First-principles data

| Crystal | Symmetry | Case | Theory | Band gap used in the calculation (HSE06 with spin-orbit coupling) [eV] |
|---|---|---|---|---|
| Li₃Zr₄Ni₄In₃Pb | R3m, rhombohedral | temperature: 300, bands: hse06, carriers: electrons, doping: 19 | r2SCAN's bands fitted to HSE06's (with spin-orbit coupling) | 0.63 |
| HgCd₂SeS₂ | Cmc2₁, orthorhombic | - | r2SCAN's bands fitted to HSE06's (with spin-orbit coupling) | 1.34 |
| Bi2SeS2 | R-3m | temperature: 900, bands: hse06, carriers: holes, doping: 19 | r2SCAN's bands fitted to HSE06's (with spin-orbit coupling) | 0.62 |
| CaSb₂Te₄ | R-3m, rhombohedral | temperature: 600, bands: hse06, carriers: holes, doping: 19 | r2SCAN's bands fitted to HSE06's (with spin-orbit coupling) | 0.53 |
| Zn₂AuInTe₄ | Pc, monoclinic | temperature: 300, bands: hse06, carriers: electrons, doping: 19 | r2SCAN's bands fitted to HSE06's (with spin-orbit coupling) | 0.87 |
| Ba₂ZnN₂ | I4/mmm, tetragonal | - | r2SCAN's bands fitted to HSE06's (with spin-orbit coupling) | 1.21 |
| ScGeSbTe4 | Pnma | - | r2SCAN's bands fitted to HSE06's (with spin-orbit coupling) | 0.57 |
| Te₈S | C2, monoclinic | temperature: 600, bands: hse06, carriers: holes, doping: 19 | r2SCAN's bands fitted to HSE06's (with spin-orbit coupling) | 0.92 |
| CuZn₂Au₃Si₂Te₈ | P-4, tetragonal | temperature: 600, bands: hse06, carriers: holes, doping: 19 | r2SCAN's bands fitted to HSE06's (with spin-orbit coupling) | 0.74 |
| Y₂Sc₂Te₃Se₂S₂ | P2/m, monoclinic | - | r2SCAN's bands fitted to HSE06's (with spin-orbit coupling) | 0.47 |
| ScSe₂ | C2/m, monoclinic | - | r2SCAN's bands fitted to HSE06's (with spin-orbit coupling) | 0.89 |
| PtSbAs | P2₁3, cubic | temperature: 900, bands: hse06, carriers: holes, doping: 19 | r2SCAN's bands fitted to HSE06's (with spin-orbit coupling) | 0.41 |
| Li₂CuSb | F-43m, cubic | temperature: 600, bands: hse06, carriers: holes, doping: 19 | r2SCAN's bands fitted to HSE06's (with spin-orbit coupling) | 0.75 |
| Tl₃InTe₄ | I-42m, tetragonal | temperature: 600, bands: hse06, carriers: electrons, doping: 19 | r2SCAN's bands fitted to HSE06's (with spin-orbit coupling) | 0.28 |
| Te3S | P3121 | temperature: 600, bands: hse06, carriers: electrons, doping: 19 | r2SCAN's bands fitted to HSE06's (with spin-orbit coupling) | 0.99 |
| BaCd2Sb2 | Pnma | temperature: 600, bands: hse06, carriers: electrons, doping: 19 | r2SCAN's bands fitted to HSE06's (with spin-orbit coupling) | 0.52 |
| RbSnGe₂As₃ | Pnma, orthorhombic | temperature: 300, bands: hse06, carriers: holes, doping: 19 | r2SCAN's bands fitted to HSE06's (with spin-orbit coupling) | 1.42 |
| Te₄S | C2, monoclinic | - | r2SCAN's bands fitted to HSE06's (with spin-orbit coupling) | 0.89 |
| AlSb | F-43m | temperature: 600, bands: hse06, carriers: electrons, doping: 19 | r2SCAN's bands fitted to HSE06's (with spin-orbit coupling) | 1.56 |
| TlLaSe₂ | Fd-3m, cubic | temperature: 600, bands: hse06, carriers: holes, doping: 19 | r2SCAN's bands fitted to HSE06's (with spin-orbit coupling) | 1.94 |
| Se₅S | C2, monoclinic | temperature: 600, bands: hse06, carriers: holes, doping: 19 | r2SCAN's bands fitted to HSE06's (with spin-orbit coupling) | 1.99 |
| CdTe₂ | Pnnm, orthorhombic | temperature: 600, bands: hse06, carriers: holes, doping: 19 | r2SCAN's bands fitted to HSE06's (with spin-orbit coupling) | 0.47 |
| Mg₇Si₂Bi₂ | R-3m, rhombohedral | temperature: 900, bands: hse06, carriers: holes, doping: 19 | r2SCAN's bands fitted to HSE06's (with spin-orbit coupling) | 0.12 |
| Y₃InTe₆ | Cmc2₁, orthorhombic | temperature: 900, bands: hse06, carriers: holes, doping: 19 | r2SCAN's bands fitted to HSE06's (with spin-orbit coupling) | 1.27 |
| Cu₄TiSe₄ | R3m, rhombohedral | temperature: 900, bands: hse06, carriers: electrons, doping: 19 | r2SCAN's bands fitted to HSE06's (with spin-orbit coupling) | 0.82 |
| Cu₃AuO₂ | R-3m, rhombohedral | temperature: 600, bands: hse06, carriers: holes, doping: 19 | r2SCAN's bands fitted to HSE06's (with spin-orbit coupling) | 1.71 |
| wurtzite GaP | - | temperature: 300, bands: hse06, carriers: holes, doping: 19 | r2SCAN's bands fitted to HSE06's (with spin-orbit coupling) | 2.14 |
| ZnAl₂SnSb₄ | I-42m, tetragonal | temperature: 600, bands: hse06, carriers: holes, doping: 19 | r2SCAN's bands fitted to HSE06's (with spin-orbit coupling) | 0.75 |
| LaPtSb | F-43m, cubic | temperature: 900, bands: hse06, carriers: holes, doping: 19 | r2SCAN's bands fitted to HSE06's (with spin-orbit coupling) | 0.58 |
| hexagonal antiperovskite Ba₃BiN | - | temperature: 900, bands: hse06, carriers: holes, doping: 19 | r2SCAN's bands fitted to HSE06's (with spin-orbit coupling) | 1.02 |
| Mg2HgZnSb4 | Pc | temperature: 600, bands: hse06, carriers: electrons, doping: 19 | r2SCAN's bands fitted to HSE06's (with spin-orbit coupling) | 0.63 |
| AgSe | Pbca | temperature: 300, bands: hse06, carriers: holes, doping: 19 | r2SCAN's bands fitted to HSE06's (with spin-orbit coupling) | 1.19 |